Computed values

Task: estimate the r²SCAN result for Pt4SiGe3 in Pm (+1% biaxial strain in the (100) plane).
Answer: maximum first-shell Pt–neighbour separation r_max 3.103 Å and out-of-plane strain ε⊥ for the (100) orientation -1.041 %